Computed values

formula	symmetry	theory	magnetization M [μB/atom]
thallium ytterbium sulfide Tl3YbS3	P21/m	r2SCAN+rVV10	0.00
Ca1 Fe1 O5 Si1	C2/c	r2SCAN+U	0.00
B2 Eu1 O6 Ra2	C2/m	DFT-r2SCAN	0.64
Ti-Zn-In compound Ti6ZnIn3	P21/m	DFT-r2SCAN	0.00